DFT results

Task: estimate the DFT (PBE) result for a 2D sheet of Sb₃AsN₄.
Answer: energy of mixing from AsN and SbN as such sheets 6.929 meV/atom